{"formula": "near-interface F-decorated C_Si defect in the polar-face SiO2/4H-SiC stack", "case": "d = 5.8 Å into 4H-SiC, interface 1: SiO2/Si-face 4H-SiC(0001)", "xc": "r²SCAN", "remark": "one site in one model; shallow levels aren't counted; includes a wider rearrangement of the stack", "favoured charge state with the Fermi energy at the 4H-SiC VBM [e]": 3, "lowest-formation-energy charge state at the 4H-SiC conduction band minimum [e]": -1}